Calculated properties

ωB97M-V//ωB97X-D3(BJ) gives the gas-phase dissociation RuCpEt⁻ → RuCp + C2H5⁻ (remark: not checked against measurements) a 0 K dissociation energy of 3.71 eV.
ωB97M-V//ωB97X-D3(BJ) predicts that Si(SiH3)F3⁻(g) → Si(SiH3)F2⁻(g) + F(g) (remark: not checked against measurements; the ion is at best metastable) has a 0 K dissociation energy of 4.75 eV.